Computed values

solid Re(CO)5Br (molecular crystal, space group Pnma, 4 formula units per primitive cell) was studied in PBE0-D4//rev-vdW-DF2 (remark: the same calculation in rev-vdW-DF2 missed its lab check on differences between like compounds; melting and decomposition are ignored; this method overstates metal-organics' vapor pressures, on average over tenfold), where its log10 of the 0 °C saturation vapor pressure in Pa equals -2.2, its log10 of the 25 °C saturation vapor pressure in Pa equals -0.7, its log10 of the 50 °C saturation vapor pressure in Pa equals 0.6, its log10 of the 100 °C saturation vapor pressure in Pa equals 2.6 and its T_sub(P_vap = 1 Torr) equals 361 K.

Within PBE0-D3(BJ)//ωB97X-D3(BJ), the gas-phase ion-pair dissociation e⁻ + HfCl3(OAc) → HfCl2(OAc)⁺ + Cl⁻ + e⁻ (remark: not checked against measurements) is found to have a thermodynamic threshold (T = 0 K) of 7.93 eV.